Simulation summary

According to r²SCAN+rVV10//rev-vdW-DF2, an adlayer of Cp on Si-terminated hexagonal MoSi2(10-11) (1.78 nm² surface supercell) (remark: not checked against measurements; lies above a mixture of thinner and denser layers in rev-vdW-DF2) has a mean reaction energy per adsorbate for forming the adlayer from CH4(g) and H2(g), at 1.1 nm⁻² of 6.11 eV.